[HSE06] Zr(AsO4)F(001) surface (C2/m, #12), outermost layer O, subsurface As, from the bulk band edges: ionization energy = 11.4 eV
[HSE06] normal spinel Mg2TiO4 (Fd-3m), Nb on Ti's site: E(+/0) - E_VBM = 4.80 eV, E_CBM - E(+/0) = 1.50 eV, E(0/−) - E_VBM = 5.88 eV, E_CBM - E(0/−) = 0.42 eV